Calculated properties

A (201) slab of ScPdGa in No. 62 was studied in PBEsol, where its E_surf equals 1.48 J/m2.

Helium in an interstitial position in monoclinic Ni4B3 was studied in r²SCAN, where its binding energy (BE) of one additional He atom equals -3.42 eV, its excess volume of the cell with one added He atom over the pristine cell equals 9.1 Å³ and its change in total magnetic moment of the cell on adding one He atom equals 0.00 μB.

Within r²SCAN, CuAlTe2 in No. 122 is found to have a compression modulus of 56 GPa.

Mn5Ga3 in No. 123 was studied in r²SCAN, where its crystal density equals 7.16 g/cm³, its energy above the convex hull of competing phases equals 16 meV per atom, its E_coh equals 3.27 eV atom⁻¹ and its N(E_F) equals 0.57 per eV per atom.

Nb2Au3 in No. 139 was studied in r²SCAN, where its site magnetic moment (max.) equals 0.42 μB, its magnetic polarization J equals 0.00 T, its unsigned degree of spin polarisation at E_F equals 0.00 % and its min(E_non-FM) − E_FM equals -26 meV per magnetic atom.

Within the study of adsorption in HSE06 (starting from r2SCAN's structures), a (10-10) slab of wurtzite ZnO in No. 186 is found to have a ΔE_ads(CO) at the HSE06 level of -0.32 eV.

A (10-14) slab of calcite-type CoCO3 was studied in r²SCAN, where its adsorption energy of the undissociated H2 molecule with the r²SCAN meta-GGA equals -0.19 eV.

Within a search for hops corrected in HSE06 (with a learned potential, which alone relaxed some or all structures), pseudobrookite-type CoTi2O5 (ion: Cu, by: interstitial, directions: 1) is found to have a HSE06 migration barrier of interstitial Cu along the lowest-energy path of 0.931 eV.

Hg8Bi in C2/m was studied in r2SCAN+rVV10, where its compression modulus equals 34 GPa.

Ti3NbTl2C2 in No. 156 was studied in r2SCAN+rVV10, where its crystal density equals 9.10 g/cm³, its energy above the convex hull of competing phases equals 1 meV per atom, its E_coh equals 5.85 eV atom⁻¹ and its N(E_F) equals 0.35 per eV per atom.

Within r²SCAN, Y2GaC in P63/mmc is found to have a net spin moment of 0.08 μB per atom.

CaNb2N4 in Pnma was studied in HSE06, where its calculated E_gap equals 2.16 eV.

BaBr4 in No. 2 was studied in HSE06, where its calculated E_gap equals 2.97 eV.

A neutral antimony vacancy in Tb4Rh7Sb6 in No. 229 was studied in r2SCAN+rVV10 (remark: 4f moments left out), where its net magnetic moment of the vacancy supercell relative to the pristine supercell equals 0.00 μB.

MnBr2 in No. 164 was studied in r2SCAN+rVV10, where its site magnetic moment (max.) equals 4.49 μB, its magnetic polarization J equals 0.00 T and its min(E_non-FM) − E_FM equals -4 meV per magnetic atom. In the lab, it shows an ordered moment of 5 μB (CdI2 type, for Mn).

Rb3Sb2Cl9 in No. 62 was studied in HSE06, where its calculated E_gap equals 3.00 eV.

Within r²SCAN, SrPd3Al2 in No. 191 is found to have a heat of formation of -0.86 eV atom⁻¹.

Within r²SCAN, rock-salt YTe in Fm-3m is found to have a heat of formation of -1.52 eV atom⁻¹.

MgHg2Te3 in No. 9 was studied in HSE06, where its calculated direct band gap equals 1.05 eV and its calculated E_g^SOC equals 0.76 eV.

A (01-1) slab of ordered ZnGe0.5Si0.5Sb0.125P1.875 in No. 1 was studied in r²SCAN (remark: may be polar), where its E_surf equals 1.02 J/m2.

Within r²SCAN, the (101) surface of SrSc2S4 in Pnma is found to have an E_surf of 0.80 J/m2.

Cs2TaNiSe4 in C2/c was studied in r2SCAN+rVV10 (remark: the magnetic order is undecided), where its net spin moment equals 0.12 μB per atom.

Hg3GeO2F6 in No. 164 was studied in HSE06+D3, where its calculated E_gap equals 3.50 eV.

HfNbGe in Pnma was studied in r²SCAN, where its net spin moment equals 0.00 μB per atom.